ferroelectric orthorhombic ZrO2, Pt_Zr | r2SCAN | distance from the Pt atom to its nearest neighbour, O (charge +2): 1.89 Å | displacement of the Pt atom from the lattice site (charge +2): 0.34 Å | distance from the Pt atom to its nearest neighbour, O (charge -2): 1.98 Å | displacement of the Pt atom from the lattice site (charge -2): 0.88 Å | distance from the Pt atom to its nearest neighbour, O (charge -4): 2.02 Å | displacement of the Pt atom from the lattice site (charge -4): 1.26 Å
ZnInGaO4 [R3m, No. 160], Pt_Ga | r2SCAN | distance from the Pt atom to its nearest neighbour, O (charge -1): 2.01 Å | displacement of the Pt atom from the lattice site (charge -1): 0.51 Å
B-Ta2O5 [C2/c], interstitial Pt | r2SCAN | distance from the Pt atom to its nearest neighbour, O (charge +6): 1.92 Å | distance from the Pt atom to its nearest neighbour, O (charge +5): 1.93 Å | distance from the Pt atom to its nearest neighbour, O (charge +4): 1.98 Å | distance from the Pt atom to its nearest neighbour, O (charge +2): 1.98 Å | distance from the Pt atom to its nearest neighbour, O (charge 0): 1.97 Å
corundum-type Ga2O3, Pt_Ga | HSE06 (remark: this charge state isn't settled) | distance from the Pt atom to its nearest neighbour, O (charge 0): 2.01 Å | displacement of the Pt atom from the lattice site (charge 0): 0.09 Å | distance from the Pt atom to its nearest neighbour, O (charge -1): 2.01 Å | displacement of the Pt atom from the lattice site (charge -1): 0.09 Å
c-In2O3, Pt_i | DD-RSH-CAM | distance from the Pt atom to its nearest neighbour, O (charge +4): 2.02 Å | distance from the Pt atom to its nearest neighbour, O (charge +2): 1.95 Å
quartz (SiO2) [P3221, No. 154], Pt_Si | HSE06 | distance from the Pt atom to its nearest neighbour, O (charge +1): 1.83 Å | displacement of the Pt atom from the lattice site (charge +1): 0.20 Å | distance from the Pt atom to its nearest neighbour, O (charge 0): 1.90 Å | displacement of the Pt atom from the lattice site (charge 0): 0.06 Å | distance from the Pt atom to its nearest neighbour, O (charge -1): 1.93 Å | displacement of the Pt atom from the lattice site (charge -1): 0.12 Å
rhombohedral perovskite LaAlO3, Pt_i | HSE06 | distance from the Pt atom to its nearest neighbour, O (charge +2): 1.98 Å | distance from the Pt atom to its nearest neighbour, O (charge 0): 1.92 Å
rock salt MgO, Pt_Mg | r2SCAN | distance from the Pt atom to its nearest neighbour, O (charge +2): 2.04 Å | displacement of the Pt atom from the lattice site (charge +2): 0.02 Å | distance from the Pt atom to its nearest neighbour, O (charge -1): 2.25 Å | displacement of the Pt atom from the lattice site (charge -1): 0.00 Å | distance from the Pt atom to its nearest neighbour, O (charge -2): 2.03 Å | displacement of the Pt atom from the lattice site (charge -2): 0.87 Å
rutile (TiO2), Pt_Ti | HSE06 | distance from the Pt atom to its nearest neighbour, O (charge +2): 1.93 Å | displacement of the Pt atom from the lattice site (charge +2): 0.00 Å | distance from the Pt atom to its nearest neighbour, O (charge +1): 1.92 Å | displacement of the Pt atom from the lattice site (charge +1): 0.00 Å | distance from the Pt atom to its nearest neighbour, O (charge 0): 1.98 Å | displacement of the Pt atom from the lattice site (charge 0): 0.01 Å
cubic Y2O3 [Ia-3, No. 206], Pt_i | r2SCAN | distance from the Pt atom to its nearest neighbour, O (charge +4): 2.07 Å | distance from the Pt atom to its nearest neighbour, O (charge +3): 2.09 Å | distance from the Pt atom to its nearest neighbour, O (charge +2): 2.08 Å | distance from the Pt atom to its nearest neighbour, O (charge 0): 1.97 Å | distance from the Pt atom to its nearest neighbour, Y (charge -2): 2.53 Å | distance from the Pt atom to its nearest neighbour, Y (charge -3): 2.49 Å
alpha-Al2O3 [R-3c], Pt on Al's site | r2SCAN | distance from the Pt atom to its nearest neighbour, O (charge -1): 2.09 Å | displacement of the Pt atom from the lattice site (charge -1): 0.11 Å | distance from the Pt atom to its nearest neighbour, O (charge -3): 1.96 Å | displacement of the Pt atom from the lattice site (charge -3): 1.00 Å